{"compound": "YbMgAg", "space_group": "Pnma", "method": "DFT (PBE)", "calculated density [g cm⁻³]": 6.90, "formation energy ΔEcp relative to the most competing phases [meV atom⁻¹]": -51, "cohesion energy [eV atom⁻¹]": 2.20, "N(EF) [per eV per atom]": 0.80}
{"compound": "BaCuF4", "space_group": "R-3", "method": "r2SCAN meta-GGA", "calculated density [g cm⁻³]": 4.80, "formation energy ΔEcp relative to the most competing phases [meV atom⁻¹]": 39, "cohesion energy [eV atom⁻¹]": 4.57}